[LDA] As3SeS2Cl3 [P1], P1-ordered, unlike-pair fraction 53% (remark: doubtful: it includes the strain energy of another functional's geometry): formation energy = -0.59 eV/atom
[PET-OMat-S (machine-learned potential)] Cd2RbKSb2Cl12 [C2]: formation energy = -1.40 eV/atom
[vdW-DF-cx] Hf2MgB6 [P6/mmm] (remark: doubtful: it includes the strain energy of another functional's geometry): formation energy = -0.78 eV/atom
[PET-OMat-S (machine-learned potential)] CoRhTiGe [R3m]: formation energy = -0.57 eV/atom
[LDA] GaCoHf4 [P4/mcc] (remark: doubtful: it includes the strain energy of another functional's geometry): formation energy = -0.36 eV/atom
[MACE-MPA-0 (machine-learned potential)] V2MoCrN4 [P-6m2]: formation energy = -0.70 eV/atom
[rSCAN] RbBiV2O6 [I-42m] (remark: doubtful: it includes the strain energy of another functional's geometry): formation energy = -2.13 eV/atom
[r2SCAN] AgCs2Cl [Cmcm]: formation energy = -1.08 eV/atom
[MACE-MPA-0 (machine-learned potential)] Ag3PSe4 [P-43m]: formation energy = -0.09 eV/atom
[r2SCAN] ZnMnB [Cmmm]: formation energy = -0.08 eV/atom
[BEEF-vdW] CrInAl2 [I4/mmm]: formation energy = 0.10 eV/atom
[r2SCAN] Sn3In4 [R-3m]: formation energy = 0.07 eV/atom
[SevenNet-0+D3(BJ) (machine-learned potential)] AlGa6P6As [R3m]: formation energy = -0.42 eV/atom
[PBEsol] Cu5AgP [P4/mmm]: formation energy = 0.02 eV/atom
[optPBE-vdW] Ge3NO4F3 [R3]: formation energy = -1.33 eV/atom
[PBEsol] Ni4CrSe8 [F-43m] (remark: not the ground state): formation energy = -0.26 eV/atom
[HSE06] V3MoN2 [P3m1]: formation energy = -0.76 eV/atom
[PBEsol] AlGeTe3 [P2_1/m]: formation energy = -0.16 eV/atom
[optB88-vdW] PbGa2Ir4Sr4Ge [I4mm] (remark: doubtful: it includes the strain energy of another functional's geometry): formation energy = -0.51 eV/atom
[r²SCAN+D3(BJ)] WV2S2Se4 [Cm]: formation energy = -0.83 eV/atom
[LDA] C16H12O2S9 [P-1] (remark: doubtful: it includes the strain energy of another functional's geometry): formation energy = -0.06 eV/atom
[HSE06] Ga6NiLi [P4/mmm]: formation energy = -0.22 eV/atom
[r2SCAN] Al2CuLiSe2S2 [C2]: formation energy = -1.12 eV/atom
[PBEsol] PtNi3Ti3P4 [Cm]: formation energy = -0.82 eV/atom